Formula & System & Theory & Result \\
\hline
CH4 adsorbed on bare Ge(100), with buckled dimers (p(2×2)) & coverage 0.78 per nm², intact & r2SCAN+rVV10 & adsorbate net charge from Bader analysis -0.01 e; change in vacuum level on adsorption -0.09 eV \\
Hf/N-terminated HfN(100) with adsorbed Hf(HCl)NCl₂ & - & rev-vdW-DF2 & q_ads (Bader) -0.96 e; adsorption-induced work function change at a coverage of one adsorbate per 1.03 nm² 0.46 eV; highest-frequency harmonic mode of the adsorbate 2082 1/cm \\